First-principles data

TmAl3B4O12 (space group R32), N substituting for O (site 1 of 3), 1 in 24 by r2SCAN+SOC => calculated widest gap in the density of states around EF 3.342 eV, calculated highest occupied to lowest unoccupied eigenvalue gap 0.820 eV
Na3CrO4 (space group I-42m), (100) face, film 5.0 angstroms in thickness by DFT-PBEsol => γ_surf 0.6 J m-2